{"compound": "O-covered Ir(111) (0.25 ML, fcc sites, 2×2)", "system": "surface Ir atom (bonded to 9 Ir, and to 2 C of the adsorbate; 1.1 Å below the adsorbate-free surface's top heavy atom; one of 2 alike) beside the adsorbed product of the step RuCp2 → Ru(C5H5)* + C5H5*, coverage 0.98 per nm²", "method": "PBEsol ΔSCF on r2SCAN+rVV10 geometries", "remark": "its lab check passed, but had no case like this; the product may have lower forms", "iridium 4f7/2 electron binding energy below the Fermi level after calibration against a single experimental peak [eV]": 60.58, "Ir 4f7/2 relative binding energy (substrate line set to zero) [eV]": -0.23}